{"compound": "Ag2TaAsO6", "space_group": "P-1", "method": "HSE06+BSE", "E_b (lowest direct exciton) [eV]": 0.601, "refractive index at 589 nm including excitonic effects": 2.049}